Simulation summary

| formula | case | method | remark | energy of the transition state with respect to the neutral site plus free HF [eV] |
|---|---|---|---|---|
| regular Si-N bond near the interface of Si2N2O on Si(001) | 2.2 Å into the amorphous Si2N2O from interface 1, total charge 0, reaction: Si-N + HF → Si-F + H-N | HSE06 hybrid DFT | one path at one site in one model; the bonds that change differ from those named; may include a change elsewhere in the stack; more than one step, with one saddle converged; not checked against measurements | 1.60 |